{"formula": "V-Ru-Ir compound VRuIr2", "sg": "Ama2, orthorhombic", "xc": "r2SCAN", "mean atomic volume [Å3/atom]": 14}
{"formula": "ordered Nb2In0.5Al0.5C", "sg": "P-6m2, hexagonal", "xc": "r2SCAN", "remark": "metallic, and in good metals electrons carry most of the heat", "electronic thermal conductivity LσT at room temperature (Wiedemann–Franz) [W/m·K]": 31, "ratio of bulk modulus to shear modulus": 1.57, "longitudinal elastic wave velocity (v_l) [km s⁻¹]": 6.65, "speed of sound (transverse waves) [km s⁻¹]": 3.90, "Debye velocity [km s⁻¹]": 4.32, "Θ_D [K]": 520, "minimum lattice thermal conductivity [W/m·K]": 1.3}
{"formula": "Ti-Au-Ga compound TiAuGa2", "sg": "P4/mmm, tetragonal", "xc": "r2SCAN", "reflectance at 450 nm [%]": 48, "reflectance at 550 nm [%]": 49, "reflectance at 633 nm [%]": 50, "reflectance at 650 nm [%]": 51}
{"formula": "TaFeRhZn", "sg": "F-43m", "xc": "r2SCAN", "net magnetization [μ_B/atom]": 0.0}
{"formula": "francium rubidium niobium fluoride (Fr2RbNbF6)", "sg": "Fm-3m, cubic", "xc": "r2SCAN", "average electron effective mass [m₀]": 11.00}
{"formula": "lanthanum copper oxide (LaCu2O4)", "sg": "I41/a, tetragonal", "xc": "r2SCAN", "average electron effective mass [m₀]": 1.40}
{"formula": "calcium titanium tantalum oxide (Ca2TiTaO6)", "sg": "C2/m, monoclinic", "xc": "r2SCAN+U", "E_form [eV per atom]": -3.4}
{"formula": "YSbTe", "sg": "P4/nmm, tetragonal", "xc": "r2SCAN+rVV10", "ratio of absorption cross-section to particle volume for a small sphere suspended in water at wavelengths of 400 to 700 nm [μm²/μm³]": 14, "ratio of absorption cross-section to particle volume for a small sphere suspended in water at wavelengths of 700 to 1350 nm [μm²/μm³]": 6.9}
{"formula": "Bi2GeSe4", "sg": "R3m", "xc": "r2SCAN+rVV10", "modulus of rigidity (G) [GPa]": 21.8, "Young's modulus [GPa]": 54.1, "Poisson's ratio ν": 0.24, "D_calc [g cm⁻³]": 7.01, "modulus of hydrostatic compression [GPa]": 31.7, "universal elastic anisotropy (A_U)": 1.6}
{"formula": "lithium calcium aluminum hydride (LiCaAlH6)", "sg": "P-31c, trigonal", "xc": "r2SCAN", "nearest-neighbour Al–H distance [Å]": 1.73, "nearest-neighbour Li–H distance [Å]": 1.90, "nearest-neighbour Ca–H distance [Å]": 2.23}
{"formula": "Pd-Cu compound Pd5Cu3", "sg": "Cmmm, orthorhombic", "xc": "r2SCAN", "free-carrier plasma energy without interband screening [eV]": 5.79, "minimum principal-axis bare plasma energy ħω_p,min [eV]": 5.58, "LSPR quality factor −ε′/ε″ (λ = 633 nm)": 0.68, "solar absorptance of an opaque sample [%]": 30, "luminous transmittance of a 10 nm thick film [%]": 26, "width of the energy range where the principal components of Re ε differ in sign [eV]": 0.00}
{"formula": "strontium copper gallium selenide (SrCu2GaSe4)", "sg": "I-42m, tetragonal", "xc": "r2SCAN", "nearest-neighbour Ga–Se distance [Å]": 2.41, "nearest-neighbour Cu–Se distance [Å]": 2.49, "nearest-neighbour Sr–Se distance [Å]": 3.13}